DFT results

At the HSE06 on r²SCAN+rVV10 geometries level, perovskite-type SrTiO3 in which calcium replaces 2 of the strontium atoms in 8 formula units (a single unstressed quasi-random cell) (remark: not checked against measurements; the perovskite cell's tilts and polarity may come from its cation order) shows an energy relative to 0.75 perovskite SrTiO3 + 0.25 perovskite CaTiO3 of 49.8 meV per formula unit. At the HSE06 on r²SCAN+rVV10 geometries level, a (111)-oriented SrTiO3/CaTiO3 perovskite superlattice (repeating sequence of 3 then 1 cation planes, unstressed cell) (remark: not checked against measurements) shows an energy relative to 0.75 perovskite SrTiO3 + 0.25 perovskite CaTiO3 of 50.7 meV per formula unit.